Calculated properties

transition-state theory on RPBE//r²SCAN+rVV10 predicts that the ligand transfer F* + SOCl2 → Cl* + SOFCl, which hands Cl to a top Zn atom (originally bonded to 4 F and 1 O) on fluorinated (10-10) facet of wurtzite-phase ZnO carrying 11.9 F per square nanometre (in-plane supercell area: 1.34 nm2) (remark: r2SCAN+rVV10 missed its lab check on barriers; the products lie above the transition state; the surface is metastable, as it has a lower form) has a log10 of the reaction rate per free site (s⁻¹) from the gas at 1 Torr and 150 °C of -20.3, a log10 of the reaction rate per free site (s⁻¹) from the gas at 1 Torr and 250 °C of -16.4 and a log10 of the reaction rate per free site (s⁻¹) from the gas at 1 Torr and 350 °C of -13.6.